r2SCAN+rVV10 gives the reaction O-H* + MgCp2 → O-Mg(C5H5)* + CpH (first ligand exchange) on hydroxylated α-Al₂O₃(0001) (5.1 terminal OH nm⁻², 5.1 bridging OH nm⁻²) (cell area 1.37 nm²) (remark: a ligand has slipped in that state; includes a rearrangement of the surface; other bonds change too) a ΔZPE_ads (pre-reaction state) of -0.03 eV. r2SCAN+rVV10 predicts that the etch step *TiCl + HCl(g) → *TiCl-Cl + H (on 1 O) (HCl splitting its H-Cl bond; once the site has reacted with 1 HCl) on clean TiO₂-terminated (001) surface of tetragonal SrTiO₃ (1.21 nm² supercell) has a change in zero-point energy on adsorption, before reaction of 0.02 eV. r2SCAN+rVV10 predicts that the reaction Pt(MeCp)Me3 → Pt(MeCp)Me2* + Me* (dissociative adsorption) on bare Cu(111) surface (0.88 nm² supercell) has a zero-point vibrational contribution to ΔE_ads in the pre-reaction state of -0.04 eV. r2SCAN+rVV10 predicts that the etch step (*NH)(*O)SiF2 + HCl(g) → (*O)SiClF2···*NH2 (HCl adding across the Si-N back bond; once the site has reacted with 1 HF) on Si₂N₂O (amorphous, surface groups per nm²: 1.7 NH₂, 3.4 OH, 3.4 NH) (at the Si initially coordinated to two F (1.58, 1.60 Å), one O (1.62 Å) and one N (1.68 Å), 1.18 nm² surface cell) (remark: a proton is already shared or passed in the adsorbed state; one patch of a glass that a learned potential made; one site of one small amorphous model; the surface is metastable, as it has a lower form) has a vibrational zero-point correction to ΔE_ads of the unreacted molecule of 0.13 eV. r2SCAN+rVV10 predicts that the etch step F2(g) → F (on a further Ge and a further Ge) + F (on the site's own Ge), with the surface's Ge-Ge parted (the first reaction of F2 near the Ge-Si back bond of (*Ge)(*Si)GeF2; once the site has reacted with 1 F2) on Si₀.₅Ge₀.₅(100)-2×1 with one F saturating the dangling bond of each dimer atom (at a site with one Ge that starts bonded to F at 1.72, F at 1.78, Si at 2.40 and Ge at 2.43 Å, 1.22 nm² cell) (remark: one random arrangement of the alloy) has a vibrational zero-point correction to ΔE_ads of the unreacted molecule of 0.02 eV and a ZPE correction to the reaction energy (separated reactants → product) of 0.05 eV. r2SCAN+rVV10 predicts that the reaction GaCl3(g) + H* → GaCl2* + HCl(g) (exchange with a surface group; the molecule's Cl atom bonds to the surface group's H atom, and the rest of the molecule stays on the surface) at a surface N atom on H-covered InN(000-1) (H on three top atoms in four, 1.30 nm² cell) has a zero-point vibrational contribution to ΔE_ads in the pre-reaction state of 0.03 eV and a ZPE correction to the reaction energy, separated reactants → separated products of -0.13 eV. r2SCAN+rVV10 gives the reaction O-SnI3* + H2O → O-SnI2(OH)* + HI (co-reactant's ligand exchange; following O-H* + SnI4 → O-SnI3* + HI; the grafted Sn is bonded to two O of the surface; one surface proton has also moved) on wurtzite-phase ZnO(0001) ALD starting surface with 5.6 bridging hydroxyls (OH) per nm² (1.08 nm² supercell) (remark: the polar slab has an unscreened field) a zero-point vibrational contribution to ΔE_ads in the pre-reaction state of 0.12 eV. r2SCAN+rVV10 predicts that the reaction PH3(g) + Cl* → PH2* + HCl(g) (exchange with a surface group; the two bonds swap partners) at a surface Si atom on Cl-Si(111) surface (cell area 1.15 nm²) has a ΔZPE_ads (pre-reaction state) of 0.02 eV and a ZPE correction to the reaction energy from separated reactants to separated products of -0.01 eV. r2SCAN+rVV10 predicts that the etch step Br(g) → Br (on the site's own Ge), with none of the surface's bonds parted (the first reaction of Br• near the Ge-Ge dimer bond of (*Ge)2(*GeCl)GeCl) on Ge(100)-(2×1), with one Cl on each dimer atom (1.28 nm² cell) (remark: without the halogen atom's spin-orbit coupling) has a change in zero-point energy on adsorption, before reaction of 0.01 eV. r2SCAN+rVV10 gives the reaction N-H* + WF6 → N-WF5* + HF (first ligand exchange) on (101̄0)-oriented beta-Si₃N₄ with surface concentrations of 4.5 NH₂/nm2 and 4.5 NH/nm2 (cell area 1.32 nm²) (remark: includes a rearrangement of the surface; other bonds change too) a ΔZPE_ads (pre-reaction state) of 0.06 eV. r2SCAN+rVV10 gives the etch step HCl(g) → Cl (held as an anion, near the surface but with no covalent bond to it) + H (on 1 O) (HCl splitting its H-Cl bond, starting over Ta and O) on OH-functionalized amorphous Ta₂O₅ at 4.7 OH/nm² (cell area 1.27 nm²) (remark: one patch of a glass that a learned potential made; the surface is metastable, as it has a lower form) a vibrational zero-point correction to ΔE_ads of the unreacted molecule of 0.03 eV and a ZPE correction to the reaction energy (separated reactants → product) of 0.11 eV. r2SCAN+rVV10 gives the reaction H2(g) + C2H5* → H* + C2H6(g) (exchange with a surface group; the molecule's H atom bonds to the surface group's C atom, and the rest of the molecule stays on the surface) at a surface Al atom on otherwise clean AlN(11-20) (a neighbouring N bears H, 1.07 nm² cell) a ΔZPE_ads (pre-reaction state) of 0.11 eV and a ZPE correction to the reaction energy from separated reactants to separated products of 0.20 eV.